DFT results

In substituting for Cu (site 3 of 3) in η2-AlCu in C2/m (1 in 15) was studied in r²SCAN, where its substitution energy E_sub equals 2.21 eV.